- tetragonal AlGaSrTe4 (space group P4/nbm): r2SCAN + SOC (remark: The undoped crystal's own electrons and holes change the coefficient by 10 μV/K or more up to 10¹⁸ per cm³ at 900 K, and the second set's often at heavier doping and lower temperature too. Those values hang on the gap, and on giving electrons and holes the same relaxation time. r2SCAN usually makes a gap too narrow. HSE06 gives these bands a gap of 1.33 eV) S (undoped, τ ∝ 1/DOS, 600 K) -854 μV/K, S (undoped, τ ∝ 1/DOS, 900 K) -585 μV/K